Q: What does r2SCAN+rVV10 give for the polar Pca2₁ phase of Hf0.5Zr0.5O2 with 3.12 cat.% Mg and compensating vacancies on 1.56% of O sites ((001)-oriented film at -3% biaxial strain, single Zr16Hf15MgO63 special quasirandom structure)?
A: The Z*(Mg), mean is 2.25 e, the Z*(Hf), mean is 5.22 e, the Z*(Zr), mean is 5.31 e and the Z*(O), mean is -2.63 e.

Q: What does r2SCAN+rVV10 give for Mg-doped monoclinic HfO2 (P21/c) with Mg on 3.12% of cation sites and charge-compensating vacancies on 1.56% of O sites (coherent with the (111) plane of the polar phase at -1% biaxial strain, in its own most stable orientation, one SQS supercell (Hf31MgO63)) (remark: the monoclinic phase is strongly distorted)?
A: The Z*(Mg), mean is 2.26 e, the Z*(Hf), mean is 5.15 e and the Z*(O), mean is -2.57 e.